formula, symmetry, theory, remark, mixing energy relative to Mo and W in the Im-3m structure [meV atom⁻¹]
B2 WMo, No. 221, WC, doubtful: it includes the strain energy of another functional's geometry, -10.01